According to DFT (r2SCAN), a near-interface Si dangling bond with two C and one N back-bonds at nitrided SiO2 on 4H-SiC(11-20) (0.6 Å into the 4H-SiC from interface 2, total charge -1, reaction: Si-H + H in a bond of the channel → bare Si + H2) (remark: one path at one site in one model; the bonds that change differ from those named; only H's modes are counted, with one too many at the saddle; the same calculation in HSE06 missed its lab check) has a zero-point correction to the forward barrier (with hydrogen) of -0.065 eV, a zero-point correction to the forward barrier (with deuterium) of -0.046 eV, a zero-point correction to the reverse barrier (with hydrogen) of -0.017 eV, a zero-point correction to the reverse barrier (with deuterium) of -0.012 eV, a zero-point correction to the reaction energy (with hydrogen) of -0.048 eV and a zero-point correction to the reaction energy (with deuterium) of -0.034 eV.